DFT results

Task: estimate the ωB97X-D3(BJ) result for the gas-phase silylation Co(Me-amd)2 + SiH4 → Co(Me-amd)(SiH3) + HMe-amd (HMe-amd: N,N'-dimethylacetamidine, Me-amd: N,N'-dimethylacetamidinate).
Answer: ΔS_rxn at 298 K and 1 bar 64.9 J/(mol K) and ZPE contribution to the enthalpy of reaction 10.4 kJ mol⁻¹

Q: What does ωB97X-D3(BJ) give for the gas-phase protolysis Pt(CH3)3Cp + N2H4 → Pt(NH2NH)(CH3)3 + CpH?
A: The ΔS_rxn at 298 K and 1 bar is 7.2 J/(mol K) and the ZPE contribution to the enthalpy of reaction is -5.1 kJ mol⁻¹.

Q: What does ωB97X-D3(BJ) give for the vapor-phase conversion of TaH2(CH3O)3 and BH3 into TaH3(CH3O)2 and BH2OCH3 by exchange of ligands?
A: The ΔS_rxn at 298 K and 1 bar is 20.7 J/(mol K) and the ZPE contribution to the enthalpy of reaction is 4.7 kJ mol⁻¹.

Q: What does ωB97X-D3(BJ) give for the gas-phase protolysis Ta(CH3)2Cl3 + HCl → Ta(CH3)Cl4 + CH4?
A: The ΔS_rxn at 298 K and 1 bar is -7.8 J/(mol K) and the ZPE contribution to the enthalpy of reaction is 9.7 kJ mol⁻¹.